formula, symmetry, method, result
ScMg4Pd15, P4/mmm, r2SCAN meta-GGA, reflectivity (450 nm) 62 %; reflectivity (550 nm) 56 %; reflectivity (633 nm) 53 %; reflectivity (650 nm) 53 %
Y6PtCu2, Immm, r2SCAN meta-GGA, Re εr at 633 nm wavelength -3.9; imaginary relative permittivity (2nk) at 633 nm 21
SrPd4AlSn2, R-3m, r2SCAN meta-GGA, N_4d(EF) of Sr in states/(eV·Sr atom) 0.43; N_4d(EF) of Pd in states/(eV·Pd atom) 0.25; N_3p(EF) of Al in states/(eV·Al atom) 0.27; N_5s(EF) of Sn in states/(eV·Sn atom) 0.062; N_5p(EF) of Sn in states/(eV·Sn atom) 0.56
BiTeO4, Cc, r2SCAN shifted to the HSE06 gap, "absorption threshold for vertical transitions at α = 1 μm⁻¹ 4.01 eV; theoretical absorption threshold measured from the band-gap energy 0.19 eV; absorption threshold for vertical transitions at α = 10 μm⁻¹ 4.27 eV; direct absorption coefficient at 589 nm 0.00 per μm; ideal solar cell efficiency η (thickness L = 0.5 μm, direct absorption) 0.0 %"
LaIn6Sn, Cmmm, r2SCAN meta-GGA, per-atom electron population of the occupied La(5d) states 2.4; centroid of the occupied La 5d PDOS (EF = 0) -2.37 eV; per-atom electron population of the occupied La(4f) states 0.2; centroid of the occupied La 4f PDOS (EF = 0) -1.20 eV; per-atom electron population of the occupied In(5s) states 1.2; centroid of the occupied In 5s PDOS (EF = 0) -4.87 eV
Sr3Y3ScS8, R-3m, HSE06 hybrid DFT, theoretical Eg 0.00 eV
K2PbCu2Br6, C2/m, r2SCAN+rVV10, mean energy of the filled copper 3d states measured from the valence band edge -0.95 eV; per-atom electron population of the occupied Br(4p) states 5.6; mean energy of the filled bromine 4p states measured from the valence band edge -3.03 eV
BiAuS2, R-3m, r2SCAN+rVV10, mean energy of the filled sulfur 3p states measured from the valence band edge -2.96 eV
In3Ga3Sn8, Immm, r2SCAN meta-GGA, per-atom electron population of the occupied Ga(4p) states 1.9; centroid of the occupied Ga 4p PDOS (EF = 0) -4.38 eV; per-atom electron population of the occupied Sn(5s) states 1.6; centroid of the occupied Sn 5s PDOS (EF = 0) -6.64 eV; per-atom electron population of the occupied Sn(5p) states 2.3; centroid of the occupied Sn 5p PDOS (EF = 0) -3.16 eV
MoBe12, I4/mmm, r2SCAN meta-GGA, bandwidth of hyperbolic dispersion 0.00 eV; average interband contribution to Im(ε) in the 800–2500 nm range 39
Mg3Ni2Ge, Fd-3m, r2SCAN meta-GGA, absorption cross section per unit volume of a small sphere in water from 400 to 700 nm 14 μm²/μm³; absorption cross section per unit volume of a small sphere in water from 700 to 1350 nm 3.9 μm²/μm³
AgHgPuO5, C2/c, r2SCAN meta-GGA, "density-of-states mass of conduction electrons 4.6 m_0; effective density of states in the conduction band at 300 K 2.5e+20 cm⁻³; energy separation to the next conduction band of the same spin 0.00 eV; effective mass of a hole (m*h) 4.0 m_0; m*_DOS,h 6.3 m_0; Nv at 300 K 3.9e+20 cm⁻³"
C14H14BrF3O2, P-1, r2SCAN+rVV10, volume per atom 9.6 Å³ per atom
C15HClF10N2O2, Cmc21, r2SCAN+rVV10, minimum C–H interatomic distance 1.09 Å; minimum C–O interatomic distance 1.21 Å; minimum C–F interatomic distance 1.33 Å; minimum C–N interatomic distance 1.37 Å; smallest carbon–carbon separation d_min 1.38 Å; minimum C–Cl interatomic distance 1.81 Å
Ag2Cr2O7, P-1, r2SCAN meta-GGA, minimum Cr–O interatomic distance 1.60 Å; minimum Ag–O interatomic distance 2.31 Å
TaCoCuAl, F-43m, r2SCAN meta-GGA, volume per atom 13.3 Å³ per atom
C15H9NO6, P-1, r2SCAN + SOC, valence-band spin-splitting energy 0.00 meV; k-linear spin-splitting coefficient of the valence band 0.00 eV Å; conduction band spin-splitting energy 0.00 meV; spin-splitting strength α in the conduction band 0.00 eV Å
Ir2CuSi, Fm-3m, r2SCAN meta-GGA, bare plasma frequency ωpl 6.20 eV; r.m.s. Fermi speed 8.20 ×10⁵ m/s; ρ0 × λ 10.8 ×10⁻¹⁶ Ω m²
BaScSi, P4/nmm, r2SCAN meta-GGA, avg. Bader charge (Ba) 1.00 e; avg. Bader charge (Sc) 1.40 e; avg. Bader charge (Si) -2.40 e
Ba4Cu3O6Se, Im-3m, r2SCAN meta-GGA, volume per atom 17.2 Å³ per atom
RbZn2AsH2, Cmcm, r2SCAN meta-GGA, theoretical lowest direct bandgap 2.37 eV
YInS2, R3m, r2SCAN+rVV10, conduction-band effective mass 0.59 m_0
Cr3MnB4, Pmm2, r2SCAN meta-GGA, net magnetization 0.00 μB/atom
Y4Sc, I4/mmm, r2SCAN meta-GGA, absorptive part of the interband relative permittivity at 3 eV 9.7; absorptive part of the interband relative permittivity at 5 eV 3.5